DFT results

Within PBE0@PBE, SiGe5 in P2_1 is found to have a computed band-gap energy of 1.66 eV.

ScInO3 in R-3 was studied in DFT-PBEsol, where its density equals 5.666 g/cc and its mean nearest-neighbor separation equals 2.075 Å.

NiAgSe2S2 in P2/m was studied in PW91, where its DOS within ~0.2 eV of E_F equals 0.530 states/eV per atom.

Within DFT-PBE, Cr4OS3Cl4 in Pmm2 is found to have a net spin moment of 1.00 μB/atom.